formula & space group & system & method & vacuum work function [eV] \\
\hline
Ge$_{4}$Si$_{3}$C & Cm & (0 1 0) surface, slab thickness = 7.5 Å & SCAN & 4.64 \\
ordered CoGe$_{0.5}$Si$_{0.5}$ & P2$_{1}$ & (0 0 1) surface, slab thickness = 4.5 Å & DFT (LDA) & 4.88 \\
zirconium (Zr) & - & thin (11-20)-oriented layer, thickness of about 8 Å, with substitution of the outermost Zr by Sc & DFT-PBEsol & 3.07 \\
Ni$_{2}$AuSn & Fm-3m & (1 1 0) surface, slab thickness = 4.3 Å & DFT-PBEsol & 4.76 \\
TaMoN$_{2}$ & P-3m1 & (10-10) surface, slab thickness = 7.4 Å & DFT-PBE & 4.41 \\
CoCu & - & thin (11-20)-oriented layer, thickness of about 7 Å, with substitution of the outermost Co by Al & DFT-PBE & 4.25 \\
face-centered cubic actinium & - & (1 1 0) surface, slab thickness = 5.9 Å & DFT (LDA) & 2.93 \\
HfZrCN & R3m & (11-20) surface, slab thickness = 4.9 Å & DFT-PBEsol & 3.43 \\
NiFe & P-6m2 & (11-20) surface, 8.6 Å film & DFT-r2SCAN & 4.16 \\
NiAs-type BiNi & - & (10-10) surface, slab thickness = 3.6 Å & PW91 & 4.54 \\
ordered Ta$_{0.5}$Nb$_{0.5}$P & P-6m2 & (11-20) surface, slab thickness = 9.9 Å & DFT-PBEsol & 4.11 \\
Fe$_{3}$Pt & - & thin (111)-oriented layer, with a thickness of about 9 Å & DFT-PBE & 4.82 \\